Calculated properties

We ran r2SCAN meta-GGA on hexagonal MnNi3 in P63/mmc, hexagonal (remark: metallic, and in good metals electrons carry most of the heat) and found that its Pugh's ratio B/G is 2.26, its longitudinal speed of sound is 5.85 km s⁻¹, its vt is 3.09 km s⁻¹, its Debye sound velocity vD is 3.45 km s⁻¹, its θD is 459 K and its minimum lattice thermal conductivity is 1.3 W/(m K).